We ran r2SCAN on MnCN2 (No. 166) (at a temperature of 600 K) and found that its cubic force at classical thermal amplitudes (% of harmonic) is 23, its four-phonon share of heat-carrying phonon scattering in per cent is 32 and its percent of lattice heat conduction due to interband phonon tunneling is 15.
When Rb2In2As2O (No. 12) (at a temperature of 300 K) is calculated with r2SCAN+rVV10, the lattice contribution to the thermal conductivity along a within one grain of size 100 nm is 1.9 W/m·K, the κL along b in a single 100 nm grain is 1.9 W/m·K and the lattice thermal conductivity along the c axis within a single 100 nm grain is 0.89 W/m·K.